{"compound": "CSi9", "space_group": "I-4, No. 82", "method": "PET-OMAD-S (machine-learned potential)", "formation energy [eV per atom]": 0.0}
{"compound": "BaAl2GaSi", "space_group": "I4mm, No. 107", "method": "DFT-HSE06", "computed band gap [eV]": 0.0}
{"compound": "ZrHf2Ru3", "space_group": "P4/mmm, No. 123", "system": "constrained to the ZrTi2Ru3 lattice", "method": "HSE12s", "computed band gap [eV]": 0.0}
{"compound": "In2Al5As4P3", "space_group": "R3m, No. 160", "method": "PBEsol+D3(BJ)", "computed band gap [eV]": 0.9}